[Rh(C3H2O4)(H2O)4]+ in aqueous media, octahedral, singlet, ligand bound by 2 carboxyl O; ligand, in any protonation state: malonate | B3LYP-D4/C-PCM with 12 explicit outer waters | mean coordination bond length ⟨Rh–O(carboxyl)⟩ 1.998 Å | ⟨r(Rh–OH2)⟩ 2.060 Å | hydrogen-bond number NHB (donor: solute, acceptor: outer waters) 8 | nHB accepted from outer-shell waters 5